PBEsol run on (110)-oriented tetragonal ScHfCu₂ surface (space group P4/mmm), 6.8 Å thick film finished: density of states within about 0.2 eV of the Fermi energy = 1.171 states/eV per atom
PBE run on rhombohedral NiHg₂CdPb₂ (space group R3̄m) finished: density of states within about 0.2 eV of the Fermi energy = 0.464 states/eV per atom
r2SCAN run on Heusler Ni2MnSn (space group Fm-3m), (110) surface, 4.2 Å film finished: density of states within about 0.2 eV of the Fermi energy = 0.608 states/eV per atom, electron spin polarization in an energy window around E_F = -2.69 %, maximum atom-resolved spin moment = 4.034 Bohr magnetons
PBEsol run on (112̄0)-oriented delafossite PtCoO₂ surface, 5.6 Å thick film finished: density of states within about 0.2 eV of the Fermi energy = 0.637 states/eV per atom
optB88-vdW run on (010)-oriented monoclinic Ti₅Nb surface (space group Cm), 7.1 Å thick film finished: density of states within about 0.2 eV of the Fermi energy = 1.450 states/eV per atom
PBE run on (001)-oriented HfGa2-type TiAl₂ surface, 18.1 Å thick film finished: density of states within about 0.2 eV of the Fermi energy = 0.436 states/eV per atom
PBE run on monoclinic ZrSnSe₄ (space group P2/m) finished: density of states within about 0.2 eV of the Fermi energy = 0.249 states/eV per atom
r2SCAN run on monoclinic HfTi₂ (space group C2/m) finished: density of states within about 0.2 eV of the Fermi energy = 1.444 states/eV per atom